Calculated properties

Task: estimate the MACE-MPA-0 (machine-learned potential) result for Mn₃CoMoGe₃ in P6₃22, #182.
Answer: shear modulus (Hill average) 54.47 GPa, Young's modulus (Hill average) 142.1 GPa, elastic constant C11 210.7 GPa, elastic constant C12 99.32 GPa, elastic constant C13 66.16 GPa and elastic constant C33 207.3 GPa

Task: estimate the r2SCAN+SOC result for BaSr3Pd in I4mm.
Answer: volume 47.9 Å³/atom

Q: What does DFT-PBEsol give for Cs₂CaClI₃ in Immm, #71?
A: The electron effective mass is 0.33 m_e.

Q: What does SCAN+rVV10 give for SrMnTeO6 in P312?
A: The volume is 13.3 Å³/atom.